{"formula": "C14H24CoN2O15As4", "sg": "C2/c", "xc": "optB88-vdW+U", "largest local magnetic moment (spin contribution) [μB]": 2.771}
{"formula": "TaFeN4", "sg": "P2_12_12", "xc": "HSEsol", "calculated band-gap energy [eV]": 0.00}
{"formula": "CaNi2As2", "sg": "P4/nmm", "case": "-3% biaxial strain in the (001) plane", "xc": "r2SCAN", "elastic strain energy [meV/atom]": 14.97, "average of the two in-plane principal stresses (tension taken as positive) [GPa]": -4.788}
{"formula": "SnIn2GeP4", "sg": "Fmm2", "xc": "r2SCAN", "density of states N(E) averaged over approximately E_F ± 0.2 eV [states/eV per atom]": 0.094}
{"formula": "Pt4NiCd", "sg": "P4/mmm", "xc": "HSEsol", "density of states N(E) averaged over approximately E_F ± 0.2 eV [states/eV per atom]": 0.375, "largest local magnetic moment (spin contribution) [μB]": 1.276}
{"formula": "IrCoNi2Al4", "sg": "Amm2", "xc": "PBEsol", "average volume per atom [Å³/atom]": 12.1}
{"formula": "Mn2AgSnTe4", "sg": "I-42m", "xc": "MACE-MPA-0 (machine-learned potential)", "bulk modulus B [GPa]": 35}
{"formula": "Zr2Pt7", "sg": "C2/m", "xc": "EAM (force field)", "G_VRH [GPa]": 34.26, "Hill Young's modulus E_H [GPa]": 96.78, "ν_H": 0.412, "longitudinal wave velocity of the polycrystalline aggregate [km s⁻¹]": 3.740, "polycrystalline shear wave velocity [km s⁻¹]": 1.443, "Debye temperature Θ_D from the average sound velocity [K]": 188.2}